VASP (PBE-D3) run on ATO-type SiO2 at 310 K and 8 bar, Xe alone finished: barrier through the crystal = 0.713 RT, log10 of the Henry constant in mmol/(g bar) = 1.97
Our DFT code (rVV10) run on zeolitic BPO4 (framework code ATS, P = 8 bar, T = 420 K), pure-component CF4 finished: barrier through the crystal = 1.00 RT, log10 of the Henry constant in mmol/(g bar) = 1.22